Computed values

the reaction Ru(MeCp)2* → Ru(cyclo[C(CH2)CHCHCHCH])(MeCp)* + H* on Ru(0001) precovered with 10.1 H per nm², 1.59 nm² cell
functional: harmonic transition-state theory on RPBE//rev-vdW-DF2
remark: the search may have missed a lower arrangement of the layer; may be too fast, as any rise to the separated fragments isn't counted; the reactant is unbound in this method, so this means little
log10 k$_{fwd}$ (s⁻¹) at 200 °C: 5.5
log10 k$_{fwd}$ (s⁻¹) at 300 °C: 6.8
log10 k$_{fwd}$ (s⁻¹) at 400 °C: 7.7

reaction Rh(C2H4)(Cp)* → Rh(C2H4)* + (Cp)* on Rh(111)
functional: harmonic transition-state theory on RPBE//rev-vdW-DF2
remark: an adsorbate's ring lies on the surface, and has nearly left its metal; DFT didn't follow the whole path
log10 k$_{fwd}$ (s⁻¹) at 200 °C: 12.4
log10 k$_{fwd}$ (s⁻¹) at 300 °C: 12.5
log10 k$_{fwd}$ (s⁻¹) at 400 °C: 12.6

elementary step SiH$_3$CH$_3$* → SiH$_2$CH$_3$* + H* on the Co/Si-terminated CoSi(100) surface precovered by 3.2 Me-amd nm⁻², 1.56 nm² cell, Me-amd: N,N'-dimethylacetamidinate
functional: harmonic transition-state theory on RPBE//rev-vdW-DF2
remark: it may split as it lands; the layer has a lower arrangement that the search missed; the reactant is unbound in this method, so this means little
log10 k$_{fwd}$ (s⁻¹) at 200 °C: 4.8
log10 k$_{fwd}$ (s⁻¹) at 300 °C: 6.2
log10 k$_{fwd}$ (s⁻¹) at 400 °C: 7.1

reaction MoO2(acac)2* → MoO2(acac)* + acac* on Mo(110) precovered with 24.0 B per nm², 1.75 nm² cell, acac: acetylacetonate
functional: harmonic transition-state theory on optB88-vdW//rev-vdW-DF2
remark: the same calculation in rev-vdW-DF2 missed its lab check on clean surfaces' barriers; a ligand has nearly left the adsorbed molecule; the search may have missed a lower arrangement of the layer; the saddle is mainly another motion than the bond's breaking; may be too fast, as any rise to the separated fragments isn't counted
log10 k$_{fwd}$ (s⁻¹) at 200 °C: 0.6
log10 k$_{fwd}$ (s⁻¹) at 300 °C: 2.8
log10 k$_{fwd}$ (s⁻¹) at 400 °C: 4.4

reaction Cu(iPr-amd)* + H* → Cu* + HiPr-amd* on Al/Cu-terminated θ-CuAl2(101), HiPr-amd: N,N'-diisopropylacetamidine, iPr-amd: N,N'-diisopropylacetamidinate
functional: harmonic transition-state theory on RPBE//rev-vdW-DF2
log10 of the forward rate coefficient in s⁻¹ per surface site at 200 °C, for unit coverages of the reactants: 0.6
log10 of the forward rate coefficient in s⁻¹ per surface site at 300 °C, for unit coverages of the reactants: 2.9
log10 of the forward rate coefficient in s⁻¹ per surface site at 400 °C, for unit coverages of the reactants: 4.5
log10 of the backward rate constant in site⁻¹ s⁻¹ at 300 °C and unit coverages: 2.1

the reaction Si3H8* → SiH3SiHSiH3* + H* on Si-terminated tetragonal MoSi2(112) precovered with 8.1 Cl per nm², 1.24 nm² cell
functional: harmonic transition-state theory on optB88-vdW//rev-vdW-DF2
remark: the same calculation in rev-vdW-DF2 missed its lab check on clean surfaces' barriers; the surface itself rearranges; the layer has a lower arrangement that the search missed; the layer rearranges into a higher form than its reference, and a lower one may exist; may include a further rebuilding of the surface
log10 k$_{fwd}$ (s⁻¹) at 200 °C: -8.9
log10 k$_{fwd}$ (s⁻¹) at 300 °C: -5.3
log10 k$_{fwd}$ (s⁻¹) at 400 °C: -2.7

SiH* → H* + Si* on Co/Si-terminated CoSi$_2$(110)
functional: harmonic transition-state theory on RPBE//rev-vdW-DF2
log10 k$_{fwd}$ (s⁻¹) at 200 °C: 6.4
log10 k$_{fwd}$ (s⁻¹) at 300 °C: 7.6
log10 k$_{fwd}$ (s⁻¹) at 400 °C: 8.5
log10 of the backward rate constant in site⁻¹ s⁻¹ at 300 °C and unit coverages: 11.2

the reaction cyclo[C(CH2CH3)(O)CHCHCHCH]* → (EtCp)* + O* on Ir(100)
functional: harmonic transition-state theory on RPBE//rev-vdW-DF2
log10 k$_{fwd}$ (s⁻¹) at 200 °C: 7.4
log10 k$_{fwd}$ (s⁻¹) at 300 °C: 8.4
log10 k$_{fwd}$ (s⁻¹) at 400 °C: 9.1
log10 of the backward rate constant in site⁻¹ s⁻¹ at 300 °C and unit coverages: 0.5

CH$_3$* + SiF* formation from SiFCH$_3$* on the (210) plane of HfSi with a terminating Si layer (unit cell edges b < c < a)
functional: harmonic transition-state theory on rev-vdW-DF2
remark: this method missed its lab check on barriers
log10 k$_{fwd}$ (s⁻¹) at 200 °C: -0.8
log10 k$_{fwd}$ (s⁻¹) at 300 °C: 1.6
log10 k$_{fwd}$ (s⁻¹) at 400 °C: 3.4
log10 of the backward rate constant in site⁻¹ s⁻¹ at 300 °C and unit coverages: 9.7

the reaction SiH4* → SiH3* + H* on Si-terminated IrSi(011) (axes b < a < c) precovered with 4.4 PF3 per nm², 1.57 nm² cell
functional: harmonic transition-state theory on rev-vdW-DF2
remark: this method missed its lab check on clean surfaces' barriers; the saddle is mainly another motion than the bond's breaking
log10 k$_{fwd}$ (s⁻¹) at 200 °C: 9.4
log10 k$_{fwd}$ (s⁻¹) at 300 °C: 9.7
log10 k$_{fwd}$ (s⁻¹) at 400 °C: 9.9
log10 of the reactive sticking coefficient at 300 °C, neglecting site blocking by the layer: -2.5

reaction Al(dmap)(CH3)2* → Al(CH3)2* + dmap* on Al/Ni-terminated NiAl(110) precovered with 2.4 dmap per nm², 1.64 nm² cell, dmap: 1-dimethylamino-2-propoxide
functional: harmonic transition-state theory on rev-vdW-DF2
remark: this method missed its lab check on clean surfaces' barriers; the layer has a lower arrangement that the search missed; the layer rearranges into a higher form than its reference, and a lower one may exist; may be too fast, as any rise to the separated fragments isn't counted
log10 k$_{fwd}$ (s⁻¹) at 200 °C: -7.4
log10 k$_{fwd}$ (s⁻¹) at 300 °C: -4.2
log10 k$_{fwd}$ (s⁻¹) at 400 °C: -1.8
log10 of the reactive sticking coefficient at 300 °C, neglecting site blocking by the layer: -17.6

reaction SiH3CH3* → CH3* + SiH3* on Si-terminated TaSi2(10-12) precovered with 7.9 CH3 per nm², supercell area of 1.53 nm²
functional: harmonic transition-state theory on r2SCAN+rVV10//rev-vdW-DF2
remark: the same calculation in rev-vdW-DF2 missed its lab check on clean surfaces' barriers; the surface itself rearranges; the layer rearranges into a lower form than its reference; an adsorbed state may be short-lived; the layer has a lower arrangement that the search missed; the barrier may be too high, as the path starts above the reactants' lowest state; counts from the reactant's rearranged layer; the top may be too high, as its layer is in a higher form than the reactant's; further bonds break past the saddle
log10 k$_{fwd}$ (s⁻¹) at 200 °C: -12.4
log10 k$_{fwd}$ (s⁻¹) at 300 °C: -8.1
log10 k$_{fwd}$ (s⁻¹) at 400 °C: -5.0

reaction Hf(HCl)Cp2NCl* → HfCp2NCl* + HCl* on Hf/N-terminated HfN(100)
functional: harmonic transition-state theory on optB88-vdW//rev-vdW-DF2
remark: the same calculation in rev-vdW-DF2 missed its lab check on barriers; a reactant or product has no intact minimum
log10 k$_{fwd}$ (s⁻¹) at 200 °C: 12.4
log10 k$_{fwd}$ (s⁻¹) at 300 °C: 12.5
log10 k$_{fwd}$ (s⁻¹) at 400 °C: 12.5

reaction Ta((CH3)3CN)(N(CH3)2)3(NH2)* + H* → Ta((CH3)3CN)(N(CH3)2)2(NH2)* + HN(CH3)2* on N-terminated ε-TaN(10-11)
functional: harmonic transition-state theory on rev-vdW-DF2
remark: this method missed its lab check on barriers; only an estimate, as no saddle converged; further bonds break past the saddle
log10 of the forward rate coefficient in s⁻¹ per surface site at 200 °C, for unit coverages of the reactants: -7.8
log10 of the forward rate coefficient in s⁻¹ per surface site at 300 °C, for unit coverages of the reactants: -4.1
log10 of the forward rate coefficient in s⁻¹ per surface site at 400 °C, for unit coverages of the reactants: -1.6
log10 of the backward rate constant in site⁻¹ s⁻¹ at 300 °C and unit coverages: -12.6

the reaction Ni(acac)2* + H* → Ni(acac)* + Hacac* on Ni/Si-terminated NiSi(010) (axes b < a < c), Hacac: acetylacetone (enol), acac: acetylacetonate
functional: harmonic transition-state theory on optB88-vdW//rev-vdW-DF2
remark: the same calculation in rev-vdW-DF2 missed its lab check on barriers; the surface itself rearranges; a lower minimum lies just before the saddle; only an estimate, as no saddle converged
log10 of the forward rate coefficient in s⁻¹ per surface site at 200 °C, for unit coverages of the reactants: 0.3
log10 of the forward rate coefficient in s⁻¹ per surface site at 300 °C, for unit coverages of the reactants: 2.5
log10 of the forward rate coefficient in s⁻¹ per surface site at 400 °C, for unit coverages of the reactants: 4.0

the reaction CH4* → CH3* + H* on Al-terminated D023-ZrAl3(110)
functional: harmonic transition-state theory on rev-vdW-DF2
remark: this method missed its lab check on barriers
log10 k$_{fwd}$ (s⁻¹) at 200 °C: -2.5
log10 k$_{fwd}$ (s⁻¹) at 300 °C: -0.2
log10 k$_{fwd}$ (s⁻¹) at 400 °C: 1.4
log10 of the backward rate constant in site⁻¹ s⁻¹ at 300 °C and unit coverages: 2.1
common logarithm of the reaction probability per molecule striking the surface from the gas at 300 °C: -11.5

H$_2$* dissociation to 2 H* on tetragonal-phase WSi$_2$(112) (Si-terminated, 9.6 Cl/nm² precoverage), supercell area of 1.24 nm²
functional: harmonic transition-state theory on rev-vdW-DF2
remark: this method missed its lab check on clean surfaces' barriers; a stray imaginary mode, so a lower structure may lie near; the surface itself rearranges; the layer rearranges into a lower form than its reference; the barrier may be far too high, as the path may not begin at the reactant's lowest pose; the saddle has no imaginary mode on a rigid slab; counts from the reactant's rearranged layer; the search may have missed a lower arrangement of the layer; may include a further rebuilding of the surface; DFT didn't follow the whole path
log10 k$_{fwd}$ (s⁻¹) at 200 °C: 2.6
log10 k$_{fwd}$ (s⁻¹) at 300 °C: 3.8
log10 k$_{fwd}$ (s⁻¹) at 400 °C: 4.6

reaction Ru(acac)2(CO)2* → Ru(acac)2(CO)* + CO* on Al-terminated RuAl(100) precovered with 4.3 C2H5 per nm², 1.61 nm² cell, acac: acetylacetonate
functional: harmonic transition-state theory on RPBE//rev-vdW-DF2
remark: may be too fast, as any rise to the separated fragments isn't counted; the reactant is unbound in this method, so this means little
log10 k$_{fwd}$ (s⁻¹) at 200 °C: -11.4
log10 k$_{fwd}$ (s⁻¹) at 300 °C: -7.2
log10 k$_{fwd}$ (s⁻¹) at 400 °C: -4.3

dissociation of adsorbed SiCl$_4$ into adsorbed SiCl$_3$ and Cl on the F-covered, Si-terminated NbSi$_2$(10-12) surface (16.3 F nm⁻²), supercell area of 1.53 nm²
functional: harmonic transition-state theory on optB88-vdW//rev-vdW-DF2
remark: the same calculation in rev-vdW-DF2 missed its lab check on clean surfaces' barriers; the surface itself rearranges; the layer rearranges into a lower form than its reference; the layer has a lower arrangement that the search missed; the barrier may be too high, as the path starts above the reactants' lowest state; counts from the reactant's rearranged layer; the top may be too high, as its layer is in a higher form than the reactant's; may include a further rebuilding of the surface; may be too fast, as any rise to the separated fragments isn't counted
log10 k$_{fwd}$ (s⁻¹) at 200 °C: -23.1
log10 k$_{fwd}$ (s⁻¹) at 300 °C: -17.0
log10 k$_{fwd}$ (s⁻¹) at 400 °C: -12.8

reaction Cu(CH3N(CH3)CH2C(CH3)O)(dmap)* → Cu(dmap)* + CH3N(CH3)CH2C(CH3)O* on Al/Cu-terminated η2-CuAl(001) (axes b < c < a), dmap: 1-dimethylamino-2-propoxide
functional: harmonic transition-state theory on r2SCAN+rVV10//rev-vdW-DF2
remark: the same calculation in rev-vdW-DF2 missed its lab check on barriers; the saddle has no imaginary mode on a rigid slab
log10 k$_{fwd}$ (s⁻¹) at 200 °C: 3.5
log10 k$_{fwd}$ (s⁻¹) at 300 °C: 5.1
log10 k$_{fwd}$ (s⁻¹) at 400 °C: 6.3
log10 of the backward rate constant in site⁻¹ s⁻¹ at 300 °C and unit coverages: -4.0

loss of F from Al(CH$_3$CH(CH$_2$)CH$_3$)F* forming Al(CH$_3$CH(CH$_2$)CH$_3$)* and F* over Ni$_2$Al$_3$(10-11) (Al-terminated)
functional: harmonic transition-state theory on RPBE//rev-vdW-DF2
log10 k$_{fwd}$ (s⁻¹) at 200 °C: 11.1
log10 k$_{fwd}$ (s⁻¹) at 300 °C: 11.4
log10 k$_{fwd}$ (s⁻¹) at 400 °C: 11.6
log10 of the backward rate constant in site⁻¹ s⁻¹ at 300 °C and unit coverages: 8.3

dissociation of adsorbed SiHCl$_3$ into adsorbed SiHCl$_2$ and adsorbed Cl on Si-terminated MnP-type RhSi(011) (axes b < a < c) precovered with 12.6 Si atoms/nm², supercell area of 1.58 nm²
functional: harmonic transition-state theory on r2SCAN+rVV10//rev-vdW-DF2
remark: the same calculation in rev-vdW-DF2 missed its lab check on clean surfaces' barriers; the search may have missed a lower arrangement of the layer; the saddle is mainly another motion than the bond's breaking
log10 k$_{fwd}$ (s⁻¹) at 200 °C: 7.2
log10 k$_{fwd}$ (s⁻¹) at 300 °C: 8.1
log10 k$_{fwd}$ (s⁻¹) at 400 °C: 8.7
common logarithm of the reaction probability per molecule striking the surface from the gas at 300 °C: -4.2